Relaxed structures from a DFT study of the Pd adatom on Si-terminated MnP-type PdSi(001)

They can include metastable forms and reference structures, such as a clean host or a free molecule. Learned potentials proposed many of the starting structures, and made any amorphous part.

A slab (Pd73Si84), relaxed in r2SCAN with the first 72 atoms held:
157
Lattice="10.3501 -11.1664 0 10.3501 11.1664 0 0 0 24" pbc="T T F"
Si 7.763 -6.566 6.5
Si 11.213 -6.566 6.5
Si 4.313 -0.982 6.5
Si 7.763 -0.982 6.5
Si 11.213 -0.982 6.5
Si 14.663 -0.982 6.5
Si 18.113 -0.982 6.5
Si 4.313 4.601 6.5
Si 7.763 4.601 6.5
Si 11.213 4.601 6.5
Si 14.663 4.601 6.5
Si 11.213 10.184 6.5
Pd 9.488 -8.358 7.228
Pd 12.938 -8.358 7.228
Pd 2.587 -2.775 7.228
Pd 6.038 -2.775 7.228
Pd 9.488 -2.775 7.228
Pd 12.938 -2.775 7.228
Pd 16.388 -2.775 7.228
Pd 6.038 2.808 7.228
Pd 9.488 2.808 7.228
Pd 12.938 2.808 7.228
Pd 16.388 2.808 7.228
Pd 9.488 8.391 7.228
Pd 6.038 -5.567 7.951
Pd 9.488 -5.567 7.951
Pd 12.938 -5.567 7.951
Pd 2.587 0.016 7.951
Pd 6.038 0.016 7.951
Pd 9.488 0.016 7.951
Pd 12.938 0.017 7.951
Pd 16.388 0.017 7.951
Pd 19.838 0.017 7.951
Pd 6.038 5.6 7.951
Pd 9.488 5.6 7.951
Pd 12.938 5.6 7.951
Si 11.213 -9.357 8.679
Si 4.313 -3.774 8.679
Si 7.763 -3.774 8.679
Si 11.213 -3.774 8.679
Si 14.663 -3.774 8.679
Si 4.313 1.809 8.679
Si 7.763 1.809 8.679
Si 11.213 1.809 8.679
Si 14.663 1.809 8.679
Si 18.113 1.809 8.679
Si 7.763 7.393 8.679
Si 11.213 7.393 8.679
Si 9.488 -7.393 9.565
Si 12.938 -7.393 9.565
Si 2.587 -1.809 9.565
Si 6.038 -1.809 9.565
Si 9.488 -1.809 9.565
Si 12.938 -1.809 9.565
Si 16.388 -1.809 9.565
Si 6.038 3.774 9.565
Si 9.488 3.774 9.565
Si 12.938 3.774 9.565
Si 16.388 3.774 9.565
Si 9.488 9.357 9.565
Pd 7.763 -5.6 10.294
Pd 11.213 -5.6 10.294
Pd 14.663 -5.6 10.294
Pd 0.863 -0.016 10.294
Pd 4.313 -0.017 10.294
Pd 7.763 -0.016 10.294
Pd 11.213 -0.017 10.294
Pd 14.663 -0.017 10.294
Pd 18.113 -0.017 10.294
Pd 7.763 5.567 10.294
Pd 11.213 5.567 10.294
Pd 14.663 5.567 10.294
Pd 11.23 -8.389 10.942
Pd 14.677 -2.799 10.913
Pd 18.126 2.766 10.938
Pd 4.31 -2.821 11.003
Pd 7.786 -2.801 10.968
Pd 11.223 -2.81 10.996
Pd 7.722 2.749 10.959
Pd 4.32 2.767 10.989
Pd 11.194 2.771 10.954
Pd 14.663 2.77 10.961
Pd 7.773 8.369 11.006
Pd 11.174 8.362 10.955
Si 12.955 -4.612 11.744
Si 16.386 0.986 11.736
Si 9.502 -10.219 11.77
Si 6.049 -4.638 11.81
Si 9.478 -4.6 11.795
Si 16.373 -4.616 11.75
Si 6.029 0.947 11.778
Si 9.502 0.926 11.769
Si 12.916 0.942 11.772
Si 2.579 0.968 11.775
Si 9.509 6.516 11.801
Si 12.918 6.507 11.817
Si 11.246 -6.533 12.636
Si 7.668 4.563 12.624
Si 7.844 -6.587 12.666
Si 18.085 -1.031 12.672
Si 14.652 -0.839 12.698
Si 14.69 4.52 12.665
Si 4.306 4.579 12.698
Si 11.127 4.554 12.742
Si 11.157 10.222 12.72
Si 4.186 -1.199 12.771
Si 11.276 -1.175 12.765
Si 7.797 -0.919 12.787
Pd 9.541 -8.276 13.15
Pd 12.882 -8.279 13.241
Pd 13.202 -2.741 13.221
Pd 16.246 -2.701 13.213
Pd 9.407 2.847 13.185
Pd 12.896 2.835 13.208
Pd 16.456 2.859 13.205
Pd 12.719 8.389 13.24
Pd 6.205 -2.757 13.269
Pd 6.057 2.823 13.324
Pd 9.606 8.358 13.333
Pd 9.376 -2.827 13.395
Pd 12.885 -5.478 14.096
Pd 5.811 0.024 14.058
Pd 19.641 0.013 14.116
Pd 2.559 0.099 14.095
Pd 9.725 0.057 14.07
Pd 16.451 0.15 14.119
Pd 6.011 5.655 14.144
Pd 6.107 -5.701 14.205
Pd 9.637 -5.571 14.188
Pd 12.834 0.063 14.193
Pd 9.275 5.501 14.205
Pd 12.989 5.454 14.161
Si 7.691 7.387 14.551
Si 11.283 -3.646 14.685
Si 4.202 1.792 14.73
Si 7.725 -3.979 14.868
Si 11.044 1.924 14.945
Si 18.339 1.934 14.935
Si 14.667 1.83 14.953
Si 4.408 -4.408 15.246
Si 14.845 -3.562 15.191
Pd 4.206 -2.104 15.23
Si 11.928 -9.228 15.476
Si 9.931 -7.812 15.469
Si 9.172 3.386 15.521
Si 12.498 7.594 15.463
Si 12.857 -2.095 15.589
Si 16.647 -1.848 15.573
Si 7.896 -0.092 15.619
Si 7.128 2.127 15.6
Si 12.876 3.309 15.597
Si 16.49 3.263 15.601
Si 10.143 7.293 15.647
Si 13.363 -7.359 15.665
Si 6.552 -2.032 15.708
Si 5.432 3.754 15.672
Si 8.795 9.256 15.72

A slab (Pd73Si84), relaxed in r2SCAN with the first 72 atoms held:
157
Lattice="10.3501 -11.1664 0 10.3501 11.1664 0 0 0 24" pbc="T T F"
Si 7.763 -6.566 6.5
Si 11.213 -6.566 6.5
Si 4.313 -0.982 6.5
Si 7.763 -0.982 6.5
Si 11.213 -0.982 6.5
Si 14.663 -0.982 6.5
Si 18.113 -0.982 6.5
Si 4.313 4.601 6.5
Si 7.763 4.601 6.5
Si 11.213 4.601 6.5
Si 14.663 4.601 6.5
Si 11.213 10.184 6.5
Pd 9.488 -8.358 7.228
Pd 12.938 -8.358 7.228
Pd 2.587 -2.775 7.228
Pd 6.038 -2.775 7.228
Pd 9.488 -2.775 7.228
Pd 12.938 -2.775 7.228
Pd 16.388 -2.775 7.228
Pd 6.038 2.808 7.228
Pd 9.488 2.808 7.228
Pd 12.938 2.808 7.228
Pd 16.388 2.808 7.228
Pd 9.488 8.391 7.228
Pd 6.038 -5.567 7.951
Pd 9.488 -5.567 7.951
Pd 12.938 -5.567 7.951
Pd 2.587 0.016 7.951
Pd 6.038 0.016 7.951
Pd 9.488 0.016 7.951
Pd 12.938 0.017 7.951
Pd 16.388 0.017 7.951
Pd 19.838 0.017 7.951
Pd 6.038 5.6 7.951
Pd 9.488 5.6 7.951
Pd 12.938 5.6 7.951
Si 11.213 -9.357 8.679
Si 4.313 -3.774 8.679
Si 7.763 -3.774 8.679
Si 11.213 -3.774 8.679
Si 14.663 -3.774 8.679
Si 4.313 1.809 8.679
Si 7.763 1.809 8.679
Si 11.213 1.809 8.679
Si 14.663 1.809 8.679
Si 18.113 1.809 8.679
Si 7.763 7.393 8.679
Si 11.213 7.393 8.679
Si 9.488 -7.393 9.565
Si 12.938 -7.393 9.565
Si 2.587 -1.809 9.565
Si 6.038 -1.809 9.565
Si 9.488 -1.809 9.565
Si 12.938 -1.809 9.565
Si 16.388 -1.809 9.565
Si 6.038 3.774 9.565
Si 9.488 3.774 9.565
Si 12.938 3.774 9.565
Si 16.388 3.774 9.565
Si 9.488 9.357 9.565
Pd 7.763 -5.6 10.294
Pd 11.213 -5.6 10.294
Pd 14.663 -5.6 10.294
Pd 0.863 -0.016 10.294
Pd 4.313 -0.017 10.294
Pd 7.763 -0.016 10.294
Pd 11.213 -0.017 10.294
Pd 14.663 -0.017 10.294
Pd 18.113 -0.017 10.294
Pd 7.763 5.567 10.294
Pd 11.213 5.567 10.294
Pd 14.663 5.567 10.294
Pd 7.817 8.363 10.943
Pd 11.298 -8.391 10.99
Pd 4.303 -2.8 11.036
Pd 7.752 -2.829 10.988
Pd 11.224 -2.791 10.954
Pd 14.699 -2.801 10.988
Pd 4.264 2.724 10.984
Pd 7.735 2.766 11.025
Pd 11.171 2.764 10.954
Pd 14.662 2.766 10.957
Pd 18.118 2.766 10.958
Pd 11.182 8.342 10.969
Si 9.499 -10.157 11.723
Si 16.424 -4.606 11.742
Si 12.918 -4.548 11.744
Si 12.918 6.516 11.745
Si 6.037 -4.627 11.806
Si 9.508 -4.637 11.762
Si 5.999 0.949 11.817
Si 12.948 0.933 11.754
Si 16.384 0.932 11.775
Si 2.591 0.964 11.828
Si 9.487 0.977 11.776
Si 9.439 6.468 11.841
Si 14.606 -6.565 12.533
Si 7.803 -6.617 12.641
Si 7.719 -1.078 12.61
Si 11.15 10.137 12.612
Si 11.321 -6.525 12.723
Si 14.776 -1.121 12.738
Si 18.207 -0.894 12.701
Si 14.72 4.531 12.694
Si 11.075 4.602 12.654
Si 4.255 -1.065 12.849
Si 11.216 -0.892 12.768
Si 7.616 4.51 12.783
Pd 9.574 -8.248 13.17
Pd 9.575 -2.74 13.209
Pd 16.68 -2.729 13.246
Pd 12.856 2.826 13.162
Pd 16.409 2.837 13.218
Pd 12.862 -2.726 13.316
Pd 9.562 2.85 13.315
Pd 12.784 8.273 13.317
Pd 9.496 8.405 13.286
Pd 12.963 -8.268 13.412
Pd 6.069 -2.838 13.394
Pd 5.856 2.832 13.355
Pd 13.17 0.065 14.043
Pd 13.157 -5.372 14.115
Pd 6.202 0.04 14.118
Pd 9.231 0.049 14.064
Pd 2.28 0.103 14.102
Pd 12.876 5.438 14.054
Pd 5.784 5.688 14.05
Pd 6.219 -5.641 14.2
Pd 9.457 -5.554 14.154
Pd 16.37 0.05 14.159
Pd 19.933 0.239 14.16
Pd 9.151 5.685 14.308
Si 14.73 -3.471 14.645
Si 4.232 -4.24 14.676
Si 7.628 1.886 14.721
Si 11.215 -3.906 14.808
Si 14.579 1.919 14.861
Si 18.242 1.924 14.892
Si 8.086 -3.669 15.02
Si 4.332 3.973 15.023
Si 11.179 6.898 14.966
Si 11.211 -9.19 15.069
Si 8.047 7.771 15.2
Pd 4.065 -1.822 15.342
Si 11.284 -0.07 15.529
Si 4.35 0.522 15.456
Si 12.8 3.444 15.498
Si 9.538 -7.596 15.563
Si 9.903 -2.083 15.639
Si 16.357 -2.069 15.633
Si 10.755 2.241 15.555
Si 16.399 3.325 15.609
Si 9.803 9.5 15.566
Si 8.875 3.621 15.677
Si 12.064 8.886 15.806
Si 5.958 -3.373 15.962
Si 3.013 2.31 16.021

A slab (Pd73Si84), relaxed in r2SCAN with the first 72 atoms held:
157
Lattice="10.3501 -11.1664 0 10.3501 11.1664 0 0 0 24" pbc="T T F"
Si 7.763 -6.566 6.5
Si 11.213 -6.566 6.5
Si 4.313 -0.982 6.5
Si 7.763 -0.982 6.5
Si 11.213 -0.982 6.5
Si 14.663 -0.982 6.5
Si 18.113 -0.982 6.5
Si 4.313 4.601 6.5
Si 7.763 4.601 6.5
Si 11.213 4.601 6.5
Si 14.663 4.601 6.5
Si 11.213 10.184 6.5
Pd 9.488 -8.358 7.228
Pd 12.938 -8.358 7.228
Pd 2.587 -2.775 7.228
Pd 6.038 -2.775 7.228
Pd 9.488 -2.775 7.228
Pd 12.938 -2.775 7.228
Pd 16.388 -2.775 7.228
Pd 6.038 2.808 7.228
Pd 9.488 2.808 7.228
Pd 12.938 2.808 7.228
Pd 16.388 2.808 7.228
Pd 9.488 8.391 7.228
Pd 6.038 -5.567 7.951
Pd 9.488 -5.567 7.951
Pd 12.938 -5.567 7.951
Pd 2.587 0.016 7.951
Pd 6.038 0.016 7.951
Pd 9.488 0.016 7.951
Pd 12.938 0.017 7.951
Pd 16.388 0.017 7.951
Pd 19.838 0.017 7.951
Pd 6.038 5.6 7.951
Pd 9.488 5.6 7.951
Pd 12.938 5.6 7.951
Si 11.213 -9.357 8.679
Si 4.313 -3.774 8.679
Si 7.763 -3.774 8.679
Si 11.213 -3.774 8.679
Si 14.663 -3.774 8.679
Si 4.313 1.809 8.679
Si 7.763 1.809 8.679
Si 11.213 1.809 8.679
Si 14.663 1.809 8.679
Si 18.113 1.809 8.679
Si 7.763 7.393 8.679
Si 11.213 7.393 8.679
Si 9.488 -7.393 9.565
Si 12.938 -7.393 9.565
Si 2.587 -1.809 9.565
Si 6.038 -1.809 9.565
Si 9.488 -1.809 9.565
Si 12.938 -1.809 9.565
Si 16.388 -1.809 9.565
Si 6.038 3.774 9.565
Si 9.488 3.774 9.565
Si 12.938 3.774 9.565
Si 16.388 3.774 9.565
Si 9.488 9.357 9.565
Pd 7.763 -5.6 10.294
Pd 11.213 -5.6 10.294
Pd 14.663 -5.6 10.294
Pd 0.863 -0.016 10.294
Pd 4.313 -0.017 10.294
Pd 7.763 -0.016 10.294
Pd 11.213 -0.017 10.294
Pd 14.663 -0.017 10.294
Pd 18.113 -0.017 10.294
Pd 7.763 5.567 10.294
Pd 11.213 5.567 10.294
Pd 14.663 5.567 10.294
Pd 11.229 -8.384 10.944
Pd 14.659 -2.8 10.906
Pd 11.189 2.761 10.946
Pd 18.117 2.761 10.936
Pd 4.292 -2.811 11.008
Pd 7.771 -2.793 10.991
Pd 11.199 -2.812 10.984
Pd 4.332 2.765 10.999
Pd 7.739 2.78 10.965
Pd 14.669 2.752 10.96
Pd 7.794 8.365 11.005
Pd 11.205 8.358 10.961
Si 9.482 -10.193 11.744
Si 12.948 -4.628 11.727
Si 6.04 -4.641 11.785
Si 9.477 -4.605 11.796
Si 16.393 -4.599 11.758
Si 9.498 0.938 11.78
Si 12.927 0.937 11.764
Si 16.404 0.924 11.783
Si 2.574 0.97 11.786
Si 6.053 0.973 11.768
Si 9.481 6.524 11.822
Si 12.933 6.513 11.781
Si 7.805 -6.601 12.659
Si 11.246 -6.516 12.666
Si 4.192 -1.064 12.703
Si 11.254 -1.104 12.701
Si 14.655 -0.899 12.704
Si 11.156 4.549 12.687
Si 14.703 4.486 12.66
Si 4.323 4.552 12.673
Si 7.695 4.657 12.696
Si 11.2 10.239 12.657
Si 18.142 -1.105 12.756
Si 7.832 -0.943 12.793
Pd 9.531 -8.259 13.146
Pd 13.084 -2.744 13.171
Pd 16.245 -2.688 13.174
Pd 12.888 2.824 13.197
Pd 16.457 2.82 13.209
Pd 9.419 2.892 13.188
Pd 12.881 -8.289 13.255
Pd 6.088 -2.804 13.28
Pd 6.136 2.834 13.342
Pd 12.804 8.337 13.305
Pd 9.686 8.403 13.33
Pd 9.396 -2.837 13.394
Pd 5.889 0.03 14.015
Pd 12.994 -5.462 14.109
Pd 16.474 0.009 14.146
Pd 9.739 0.071 14.079
Pd 19.734 0.075 14.109
Pd 12.992 5.466 14.14
Pd 5.883 5.65 14.096
Pd 6.078 -5.696 14.188
Pd 9.554 -5.574 14.185
Pd 12.868 0.033 14.177
Pd 2.489 0.092 14.181
Pd 9.369 5.615 14.251
Si 4.359 -4.053 14.745
Si 11.25 -3.727 14.72
Si 4.256 1.781 14.654
Si 7.69 -3.927 14.872
Si 18.341 1.905 14.947
Si 11.038 1.964 14.933
Si 14.671 -3.674 15.026
Si 14.641 1.776 14.964
Si 11.267 7.035 14.968
Si 8.396 7.607 15.335
Pd 4.192 -1.834 15.35
Si 11.857 -9.152 15.474
Si 9.861 -7.791 15.477
Si 16.651 -2.354 15.499
Si 9.17 3.485 15.511
Si 12.812 -2.127 15.557
Si 7.916 -0.071 15.64
Si 16.457 3.248 15.588
Si 12.904 3.333 15.574
Si 13.374 -7.365 15.658
Si 7.175 2.16 15.662
Si 5.435 3.731 15.69
Si 12.189 9.078 15.746
Si 9.854 9.442 15.68
Si 6.54 -1.996 15.762

A slab (Pd73Si84), relaxed in r2SCAN with the first 72 atoms held:
157
Lattice="10.3501 -11.1664 0 10.3501 11.1664 0 0 0 24" pbc="T T F"
Si 7.763 -6.566 6.5
Si 11.213 -6.566 6.5
Si 4.313 -0.982 6.5
Si 7.763 -0.982 6.5
Si 11.213 -0.982 6.5
Si 14.663 -0.982 6.5
Si 18.113 -0.982 6.5
Si 4.313 4.601 6.5
Si 7.763 4.601 6.5
Si 11.213 4.601 6.5
Si 14.663 4.601 6.5
Si 11.213 10.184 6.5
Pd 9.488 -8.358 7.228
Pd 12.938 -8.358 7.228
Pd 2.587 -2.775 7.228
Pd 6.038 -2.775 7.228
Pd 9.488 -2.775 7.228
Pd 12.938 -2.775 7.228
Pd 16.388 -2.775 7.228
Pd 6.038 2.808 7.228
Pd 9.488 2.808 7.228
Pd 12.938 2.808 7.228
Pd 16.388 2.808 7.228
Pd 9.488 8.391 7.228
Pd 6.038 -5.567 7.951
Pd 9.488 -5.567 7.951
Pd 12.938 -5.567 7.951
Pd 2.587 0.016 7.951
Pd 6.038 0.016 7.951
Pd 9.488 0.016 7.951
Pd 12.938 0.017 7.951
Pd 16.388 0.017 7.951
Pd 19.838 0.017 7.951
Pd 6.038 5.6 7.951
Pd 9.488 5.6 7.951
Pd 12.938 5.6 7.951
Si 11.213 -9.357 8.679
Si 4.313 -3.774 8.679
Si 7.763 -3.774 8.679
Si 11.213 -3.774 8.679
Si 14.663 -3.774 8.679
Si 4.313 1.809 8.679
Si 7.763 1.809 8.679
Si 11.213 1.809 8.679
Si 14.663 1.809 8.679
Si 18.113 1.809 8.679
Si 7.763 7.393 8.679
Si 11.213 7.393 8.679
Si 9.488 -7.393 9.565
Si 12.938 -7.393 9.565
Si 2.587 -1.809 9.565
Si 6.038 -1.809 9.565
Si 9.488 -1.809 9.565
Si 12.938 -1.809 9.565
Si 16.388 -1.809 9.565
Si 6.038 3.774 9.565
Si 9.488 3.774 9.565
Si 12.938 3.774 9.565
Si 16.388 3.774 9.565
Si 9.488 9.357 9.565
Pd 7.763 -5.6 10.294
Pd 11.213 -5.6 10.294
Pd 14.663 -5.6 10.294
Pd 0.863 -0.016 10.294
Pd 4.313 -0.017 10.294
Pd 7.763 -0.016 10.294
Pd 11.213 -0.017 10.294
Pd 14.663 -0.017 10.294
Pd 18.113 -0.017 10.294
Pd 7.763 5.567 10.294
Pd 11.213 5.567 10.294
Pd 14.663 5.567 10.294
Pd 4.317 -2.822 10.936
Pd 7.778 -2.801 10.944
Pd 11.209 2.783 10.906
Pd 7.739 8.344 10.946
Pd 11.193 -8.394 11.008
Pd 11.231 -2.818 10.998
Pd 14.64 -2.803 10.965
Pd 4.322 2.79 10.991
Pd 7.749 2.771 10.984
Pd 14.693 2.782 11.005
Pd 18.105 2.775 10.962
Pd 11.219 8.336 10.96
Si 6.032 -4.61 11.744
Si 9.498 0.955 11.727
Si 9.474 -4.615 11.786
Si 12.953 -4.61 11.767
Si 2.59 0.942 11.784
Si 16.381 0.941 11.821
Si 19.833 0.93 11.781
Si 6.027 0.978 11.796
Si 12.943 0.984 11.758
Si 6.048 6.521 11.78
Si 9.477 6.52 11.764
Si 12.954 6.507 11.783
Si 11.093 -6.647 12.703
Si 7.749 -6.511 12.657
Si 4.355 -1.018 12.66
Si 11.223 -1.032 12.673
Si 18.056 -1.034 12.687
Si 7.796 -0.933 12.666
Si 14.595 -0.926 12.696
Si 7.804 4.479 12.701
Si 11.205 4.684 12.705
Si 11.252 10.069 12.661
Si 14.69 4.479 12.755
Si 4.382 4.64 12.792
Pd 6.081 -2.676 13.147
Pd 2.655 -2.763 13.209
Pd 16.32 -2.691 13.188
Pd 9.633 2.839 13.172
Pd 12.795 2.896 13.175
Pd 9.438 8.407 13.197
Pd 9.354 -8.412 13.305
Pd 9.431 -2.706 13.255
Pd 13.036 -2.749 13.342
Pd 2.639 2.779 13.28
Pd 16.584 2.82 13.329
Pd 5.946 2.746 13.394
Pd 12.791 -5.553 14.014
Pd 5.933 -5.508 14.109
Pd 19.89 -0.116 14.14
Pd 9.544 0.121 14.109
Pd 12.784 0.067 14.096
Pd 13.023 5.593 14.146
Pd 6.289 5.654 14.079
Pd 9.387 -5.491 14.182
Pd 2.628 -0.112 14.187
Pd 6.103 0.01 14.185
Pd 9.418 5.616 14.177
Pd 16.27 0.031 14.25
Si 11.259 -9.636 14.745
Si 11.157 -3.804 14.653
Si 7.801 1.856 14.72
Si 4.539 -3.678 14.947
Si 4.24 1.656 14.872
Si 7.588 7.547 14.933
Si 18.165 1.458 14.966
Si 11.22 1.908 15.026
Si 11.19 7.36 14.964
Pd 11.093 -7.417 15.349
Si 15.296 2.022 15.335
Si 8.403 -3.568 15.473
Si 6.407 -2.208 15.478
Si 16.069 -2.099 15.51
Si 13.201 3.227 15.5
Si 14.816 -5.654 15.64
Si 2.656 -2.335 15.588
Si 9.362 3.457 15.558
Si 9.453 8.917 15.574
Si 8.738 -7.664 15.744
Si 14.074 -3.424 15.662
Si 12.334 -1.853 15.69
Si 9.923 -1.783 15.658
Si 16.752 3.858 15.68
Si 13.44 -7.579 15.763

A slab (Pd73Si84), relaxed in r2SCAN with the first 72 atoms held:
157
Lattice="10.3501 -11.1664 0 10.3501 11.1664 0 0 0 24" pbc="T T F"
Si 7.763 -6.566 6.5
Si 11.213 -6.566 6.5
Si 4.313 -0.982 6.5
Si 7.763 -0.982 6.5
Si 11.213 -0.982 6.5
Si 14.663 -0.982 6.5
Si 18.113 -0.982 6.5
Si 4.313 4.601 6.5
Si 7.763 4.601 6.5
Si 11.213 4.601 6.5
Si 14.663 4.601 6.5
Si 11.213 10.184 6.5
Pd 9.488 -8.358 7.228
Pd 12.938 -8.358 7.228
Pd 2.587 -2.775 7.228
Pd 6.038 -2.775 7.228
Pd 9.488 -2.775 7.228
Pd 12.938 -2.775 7.228
Pd 16.388 -2.775 7.228
Pd 6.038 2.808 7.228
Pd 9.488 2.808 7.228
Pd 12.938 2.808 7.228
Pd 16.388 2.808 7.228
Pd 9.488 8.391 7.228
Pd 6.038 -5.567 7.951
Pd 9.488 -5.567 7.951
Pd 12.938 -5.567 7.951
Pd 2.587 0.016 7.951
Pd 6.038 0.016 7.951
Pd 9.488 0.016 7.951
Pd 12.938 0.017 7.951
Pd 16.388 0.017 7.951
Pd 19.838 0.017 7.951
Pd 6.038 5.6 7.951
Pd 9.488 5.6 7.951
Pd 12.938 5.6 7.951
Si 11.213 -9.357 8.679
Si 4.313 -3.774 8.679
Si 7.763 -3.774 8.679
Si 11.213 -3.774 8.679
Si 14.663 -3.774 8.679
Si 4.313 1.809 8.679
Si 7.763 1.809 8.679
Si 11.213 1.809 8.679
Si 14.663 1.809 8.679
Si 18.113 1.809 8.679
Si 7.763 7.393 8.679
Si 11.213 7.393 8.679
Si 9.488 -7.393 9.565
Si 12.938 -7.393 9.565
Si 2.587 -1.809 9.565
Si 6.038 -1.809 9.565
Si 9.488 -1.809 9.565
Si 12.938 -1.809 9.565
Si 16.388 -1.809 9.565
Si 6.038 3.774 9.565
Si 9.488 3.774 9.565
Si 12.938 3.774 9.565
Si 16.388 3.774 9.565
Si 9.488 9.357 9.565
Pd 7.763 -5.6 10.294
Pd 11.213 -5.6 10.294
Pd 14.663 -5.6 10.294
Pd 0.863 -0.016 10.294
Pd 4.313 -0.017 10.294
Pd 7.763 -0.016 10.294
Pd 11.213 -0.017 10.294
Pd 14.663 -0.017 10.294
Pd 18.113 -0.017 10.294
Pd 7.763 5.567 10.294
Pd 11.213 5.567 10.294
Pd 14.663 5.567 10.294
Pd 14.673 -2.806 10.926
Pd 18.072 -2.813 10.931
Pd 14.639 2.774 10.948
Pd 7.824 -8.411 11.004
Pd 11.24 -8.39 10.997
Pd 4.332 -2.843 10.951
Pd 7.755 -2.796 10.982
Pd 11.187 -2.816 10.988
Pd 4.297 2.792 11.041
Pd 7.745 2.78 10.959
Pd 11.195 2.774 10.971
Pd 11.255 8.359 10.992
Si 16.375 -4.62 11.744
Si 6.066 1.035 11.716
Si 9.503 -10.238 11.795
Si 6.068 -4.679 11.798
Si 12.931 -4.679 11.762
Si 9.46 -4.561 11.764
Si 9.498 0.944 11.786
Si 2.569 1.002 11.75
Si 12.934 0.956 11.773
Si 16.373 0.954 11.753
Si 9.497 6.548 11.753
Si 12.93 6.535 11.798
Si 4.347 -1.056 12.536
Si 18.041 -1.029 12.628
Si 7.893 -6.727 12.75
Si 11.183 -6.551 12.744
Si 11.278 -1.102 12.7
Si 14.636 -0.936 12.692
Si 11.121 4.554 12.702
Si 14.655 4.613 12.696
Si 7.736 4.673 12.659
Si 7.848 -0.919 12.768
Si 4.308 4.572 12.755
Si 11.258 10.097 12.782
Pd 9.422 8.445 13.15
Pd 13.06 -2.775 13.162
Pd 16.323 -2.715 13.198
Pd 16.296 2.831 13.185
Pd 9.379 2.878 13.211
Pd 12.948 2.871 13.217
Pd 2.757 -2.806 13.329
Pd 6.014 -2.816 13.272
Pd 6.183 2.891 13.346
Pd 9.679 -8.452 13.398
Pd 12.82 -8.349 13.431
Pd 9.343 -2.745 13.394
Pd 5.933 0.057 13.931
Pd 9.477 -5.427 14.033
Pd 2.753 0.025 13.955
Pd 9.791 0.088 14.087
Pd 6.015 5.747 14.131
Pd 9.371 5.659 14.132
Pd 6.214 -5.652 14.192
Pd 12.911 -5.51 14.156
Pd 19.703 -0.096 14.163
Pd 16.424 0.002 14.161
Pd 12.867 0.086 14.178
Pd 12.828 5.558 14.169
Si 11.221 -3.685 14.693
Si 18.119 1.803 14.708
Si 11.14 -9.816 14.817
Si 4.397 -4.168 14.788
Si 4.445 1.835 14.776
Si 7.575 -3.692 14.941
Si 11.09 2.003 14.881
Si 14.587 -3.631 15.022
Si 14.722 1.883 14.994
Si 7.896 7.52 14.952
Si 11.829 7.602 15.321
Si 12.714 -2.045 15.528
Si 9.359 3.664 15.534
Si 9.806 8.937 15.486
Si 16.436 -2.153 15.558
Si 7.943 0.098 15.605
Si 7.364 2.38 15.64
Si 12.919 3.427 15.584
Si 16.609 3.394 15.585
Si 6.326 -1.665 15.714
Si 5.573 3.902 15.689
Si 13.524 -7.391 15.761
Si 3.451 -2.43 15.981
Pd 4.326 -0.287 16.205
Si 2.538 1.483 16.347
